| Crystal | Space group | Functional | Remark | Result |
|---|---|---|---|---|
| L11 PtCu | R-3m | r2SCAN meta-GGA | not checked against measurements | Pt s contribution to the projected density of states at the Fermi level 5 %; Pt-p fraction of the projected DOS at the Fermi energy 3 %; Pt d-orbital share of the PDOS at E<sub>F</sub> 65 %; Cu s contribution to the projected density of states at the Fermi level 10 %; Cu-p fraction of the projected DOS at the Fermi energy 2 %; Cu d-orbital share of the PDOS at E<sub>F</sub> 15 % |
| α-Ti | P6<sub>3</sub>/mmc | r2SCAN meta-GGA | not checked against measurements; the lattice has imaginary phonons at 295 K in one or more functionals | Ti s contribution to the projected density of states at the Fermi level 3 %; Ti-p fraction of the projected DOS at the Fermi energy 7 %; Ti d-orbital share of the PDOS at E<sub>F</sub> 90 % |
| Au2 Nb1 | P6/mmm | r2SCAN meta-GGA | not checked against measurements; the lattice has imaginary phonons at 295 K in one or more functionals | Nb s contribution to the projected density of states at the Fermi level 1 %; Nb-p fraction of the projected DOS at the Fermi energy 1 %; Nb d-orbital share of the PDOS at E<sub>F</sub> 76 %; Au s contribution to the projected density of states at the Fermi level 1 %; Au-p fraction of the projected DOS at the Fermi energy 6 %; Au d-orbital share of the PDOS at E<sub>F</sub> 14 % |
| Mg2Ni3Si | R-3m | r2SCAN meta-GGA | not checked against measurements | Mg s contribution to the projected density of states at the Fermi level 6 %; Mg-p fraction of the projected DOS at the Fermi energy 3 %; Ni s contribution to the projected density of states at the Fermi level 4 %; Ni-p fraction of the projected DOS at the Fermi energy 6 %; Ni d-orbital share of the PDOS at E<sub>F</sub> 63 %; Si s contribution to the projected density of states at the Fermi level 1 % |
| Zr2Al | I4/mcm | r2SCAN meta-GGA | not checked against measurements | Zr s contribution to the projected density of states at the Fermi level 5 %; Zr-p fraction of the projected DOS at the Fermi energy 3 %; Zr d-orbital share of the PDOS at E<sub>F</sub> 73 %; Al s contribution to the projected density of states at the Fermi level 1 %; Al-p fraction of the projected DOS at the Fermi energy 17 % |
| B20 PtAl | P213 | r2SCAN meta-GGA | not checked against measurements | Al s contribution to the projected density of states at the Fermi level 7 %; Al-p fraction of the projected DOS at the Fermi energy 45 %; Al d-orbital share of the PDOS at E<sub>F</sub> 1 %; Pt s contribution to the projected density of states at the Fermi level 5 %; Pt-p fraction of the projected DOS at the Fermi energy 5 %; Pt d-orbital share of the PDOS at E<sub>F</sub> 38 % |
| tetragonal Mo<sub>5</sub>Si<sub>3</sub> | I4/mcm | r2SCAN meta-GGA | not checked against measurements | Si s contribution to the projected density of states at the Fermi level 1 %; Si-p fraction of the projected DOS at the Fermi energy 4 %; Si d-orbital share of the PDOS at E<sub>F</sub> 2 %; Mo s contribution to the projected density of states at the Fermi level 2 %; Mo-p fraction of the projected DOS at the Fermi energy 2 %; Mo d-orbital share of the PDOS at E<sub>F</sub> 90 % |
| Ca1 Ni2 P2 | I4/mmm | r2SCAN meta-GGA | not checked against measurements | Ca-p fraction of the projected DOS at the Fermi energy 1 %; Ca d-orbital share of the PDOS at E<sub>F</sub> 6 %; Ni s contribution to the projected density of states at the Fermi level 2 %; Ni-p fraction of the projected DOS at the Fermi energy 4 %; Ni d-orbital share of the PDOS at E<sub>F</sub> 54 %; P s contribution to the projected density of states at the Fermi level 3 % |
| RhZn | Pm-3m | r2SCAN meta-GGA | not checked against measurements | Rh s contribution to the projected density of states at the Fermi level 6 %; Rh-p fraction of the projected DOS at the Fermi energy 6 %; Rh d-orbital share of the PDOS at E<sub>F</sub> 74 %; Zn s contribution to the projected density of states at the Fermi level 6 %; Zn-p fraction of the projected DOS at the Fermi energy 6 %; Zn d-orbital share of the PDOS at E<sub>F</sub> 2 % |
| B3 Ru2 | P6<sub>3</sub>/mmc | r2SCAN meta-GGA | not checked against measurements | Ru s contribution to the projected density of states at the Fermi level 1 %; Ru-p fraction of the projected DOS at the Fermi energy 1 %; Ru d-orbital share of the PDOS at E<sub>F</sub> 85 %; B s contribution to the projected density of states at the Fermi level 1 %; B-p fraction of the projected DOS at the Fermi energy 13 % |
| hexagonal NbB<sub>2</sub> | - | r2SCAN meta-GGA | not checked against measurements | Nb-p fraction of the projected DOS at the Fermi energy 1 %; Nb d-orbital share of the PDOS at E<sub>F</sub> 74 %; B s contribution to the projected density of states at the Fermi level 1 %; B-p fraction of the projected DOS at the Fermi energy 24 % |
| Al1 C2 Ti3 | P6<sub>3</sub>/mmc | r2SCAN meta-GGA | not checked against measurements | Ti s contribution to the projected density of states at the Fermi level 1 %; Ti-p fraction of the projected DOS at the Fermi energy 1 %; Ti d-orbital share of the PDOS at E<sub>F</sub> 82 %; Al s contribution to the projected density of states at the Fermi level 2 %; Al-p fraction of the projected DOS at the Fermi energy 9 %; Al d-orbital share of the PDOS at E<sub>F</sub> 1 % |
| Au3 Cd1 | Pm-3m | r2SCAN meta-GGA | not checked against measurements | Au s contribution to the projected density of states at the Fermi level 36 %; Au-p fraction of the projected DOS at the Fermi energy 22 %; Au d-orbital share of the PDOS at E<sub>F</sub> 24 %; Cd s contribution to the projected density of states at the Fermi level 9 %; Cd-p fraction of the projected DOS at the Fermi energy 9 % |
| L21 Cu<sub>2</sub>TiAl | - | r2SCAN meta-GGA | not checked against measurements | Ti s contribution to the projected density of states at the Fermi level 3 %; Ti-p fraction of the projected DOS at the Fermi energy 1 %; Ti d-orbital share of the PDOS at E<sub>F</sub> 64 %; Al-p fraction of the projected DOS at the Fermi energy 11 %; Cu s contribution to the projected density of states at the Fermi level 3 %; Cu-p fraction of the projected DOS at the Fermi energy 5 % |
| Nb<sub>2</sub>AlC MAX phase | P6<sub>3</sub>/mmc | r2SCAN meta-GGA | not checked against measurements | Al-p fraction of the projected DOS at the Fermi energy 6 %; Al d-orbital share of the PDOS at E<sub>F</sub> 1 %; Nb s contribution to the projected density of states at the Fermi level 1 %; Nb-p fraction of the projected DOS at the Fermi energy 1 %; Nb d-orbital share of the PDOS at E<sub>F</sub> 87 %; C-p fraction of the projected DOS at the Fermi energy 4 % |
| tr6-CaSi<sub>2</sub> | - | r2SCAN meta-GGA | not checked against measurements | Ca s contribution to the projected density of states at the Fermi level 4 %; Ca-p fraction of the projected DOS at the Fermi energy 1 %; Ca d-orbital share of the PDOS at E<sub>F</sub> 28 %; Si s contribution to the projected density of states at the Fermi level 13 %; Si-p fraction of the projected DOS at the Fermi energy 45 %; Si d-orbital share of the PDOS at E<sub>F</sub> 8 % |